At the r2SCAN+rVV10 level, a single Ag atom on a free-standing 1H-MoS₂ sheet one layer thick, with one S vacancy on its upper face, stretched 2% biaxially (at the first-order saddle point of the penetration path) shows a z coordinate relative to the sheet's mid-plane of -1.69 angstrom, an atoms-in-molecules (AIM) charge on Ag of 0.29 e, a site-projected moment of Ag (Hirshfeld scheme) of 0.01 μB, a total spin moment M_tot of 1 μB, a shortest silver–sulfur distance of 2.26 angstrom and a shortest silver–molybdenum distance of 2.67 angstrom.

At the r2SCAN+rVV10 level, lone palladium atom on a free-standing one-layer 1T-PtSe₂ membrane with one missing Se atom in the top face (at the first-order saddle point of the penetration path) shows a z coordinate relative to the sheet's mid-plane of -0.36 angstrom, an atoms-in-molecules (AIM) charge on Pd of 0.09 e, a site-projected moment of Pd (Hirshfeld scheme) of 0.00 μB, a total spin moment M_tot of 0 μB, a shortest palladium–platinum distance of 2.40 angstrom and a shortest palladium–selenium distance of 2.45 angstrom.

At the r2SCAN+rVV10 level, one Mo atom on free-standing monolayer 1T-PtSe2 with one Pt vacancy (at its deepest site) (remark: a much deeper state that heals the lattice may be missing; a lower state that displaces an atom of the sheet isn't counted) shows a z coordinate relative to the sheet's mid-plane of 0.22 angstrom, an atoms-in-molecules (AIM) charge on Mo of 1.20 e, a site-projected moment of Mo (Hirshfeld scheme) of 1.66 μB, a total spin moment M_tot of 2 μB and a shortest molybdenum–selenium distance of 2.46 angstrom.

According to r2SCAN+rVV10, one indium atom on an unsupported GaSe monolayer with one selenium vacancy on the upper side (at the first-order saddle point of the penetration path) has a z coordinate relative to the sheet's mid-plane of -0.42 angstrom, an atoms-in-molecules (AIM) charge on In of 0.80 e, a site-projected moment of In (Hirshfeld scheme) of 0.04 μB, a total spin moment M_tot of 1 μB, a shortest indium–selenium distance of 2.55 angstrom and a shortest indium–gallium distance of 2.66 angstrom.

At the r2SCAN+rVV10 level, lone tin adatom on suspended monolayer 1H-MoS₂ with one Mo and three of its coordinating S atoms missing, cut from the upper surface (adsorption site on approach from below) (remark: this method missed its lab check) shows a z coordinate relative to the sheet's mid-plane of -2.70 angstrom.

According to r2SCAN+rVV10, Rh/1H-MoS₂ monolayer with one upper-face S monovacancy (one Rh atom, no substrate) (at the first-order saddle point of the penetration path) has a z coordinate relative to the sheet's mid-plane of -0.04 angstrom, an atoms-in-molecules (AIM) charge on Rh of -0.22 e, a site-projected moment of Rh (Hirshfeld scheme) of 0.31 μB, a total spin moment M_tot of 1 μB, a shortest rhodium–molybdenum distance of 2.24 angstrom and a shortest rhodium–sulfur distance of 2.30 angstrom.

At the r2SCAN+rVV10 level, one Ru atom on free-standing monolayer 1T-PtSe2 with one Pt vacancy (where it lands from above) (remark: this method missed its lab check) shows a z coordinate relative to the sheet's mid-plane of 2.35 angstrom.

At the r2SCAN+rVV10 level, Ag/1H-MoSe₂ monolayer with one upper-face Se monovacancy (one Ag atom, no substrate) (adsorption site on approach from below) (remark: this method missed its lab check) shows a z coordinate relative to the sheet's mid-plane of -3.57 angstrom.

According to r2SCAN+rVV10, lone bismuth adatom on suspended monolayer 1H-MoS₂ with one Mo and three of its coordinating S atoms missing, cut from the upper surface (adsorption site on approach from below) (remark: this method missed its lab check) has a z coordinate relative to the sheet's mid-plane of -2.26 angstrom.

According to r2SCAN+rVV10, one Ni atom on free-standing monolayer h-BN with a 21.8° tilt boundary of pentagons and heptagons, with N-N bonds (where it lands from above) (remark: this method missed its lab check) has a z coordinate relative to the sheet's mid-plane of 1.78 angstrom.

According to rev-vdW-DF2, one K atom on free-standing monolayer 1H-TaS2 with one S vacancy in the upper face (at the transition state for passing through) has a z coordinate relative to the sheet's mid-plane of -0.29 angstrom, an atoms-in-molecules (AIM) charge on K of 0.71 e, a site-projected moment of K (Hirshfeld scheme) of 0.00 μB, a total spin moment M_tot of 0 μB, a shortest potassium–sulfur distance of 2.70 angstrom and a shortest potassium–tantalum distance of 3.22 angstrom.

According to r2SCAN+rVV10, one Si atom on free-standing monolayer h-BN with a single N vacancy (the relaxed defect's two sides differ, and one is called the upper, at the transition state for passing through) has a height above the sheet's mid-plane of 0.11 Å, a partial charge on Si (Bader) of 2.07 e, a magnetic moment in the PAW sphere of Si of 0.21 μB, a nearest-neighbor distance from guest Si to sheet B of 1.79 angstrom, a greatest distance by which a membrane atom is displaced of 0.93 angstrom and a sheet deformation energy of 4.11 eV.

At the r2SCAN+rVV10 level, lone titanium atom on a free-standing one-layer 1T-HfS₂ membrane with one missing S atom in the top face (adsorption site on approach from below) (remark: this method missed its lab check) shows a z coordinate relative to the sheet's mid-plane of -2.02 angstrom.

According to r2SCAN+rVV10, one Zr atom on free-standing monolayer 1T-SnS2 with one S vacancy in the upper face (at its deepest site) (remark: a lower state that displaces an atom of the sheet isn't counted) has a z coordinate relative to the sheet's mid-plane of -0.10 angstrom, an atoms-in-molecules (AIM) charge on Zr of 2.02 e, a site-projected moment of Zr (Hirshfeld scheme) of 0.00 μB, a total spin moment M_tot of 0 μB, a shortest zirconium–sulfur distance of 2.42 angstrom and a shortest zirconium–tin distance of 3.16 angstrom.

At the r2SCAN+rVV10 level, single Ti atom on freestanding 1H-WS₂ monolayer with two adjacent S vacancies in the top S layer (adsorption site on approach from below) (remark: this method missed its lab check) shows a z coordinate relative to the sheet's mid-plane of -3.06 angstrom.

According to r2SCAN+rVV10, lone potassium atom on a free-standing one-layer 1T-SnS₂ membrane with one missing S atom in the top face (adsorbed from above) (remark: this method missed its lab check) has a z coordinate relative to the sheet's mid-plane of 3.21 angstrom.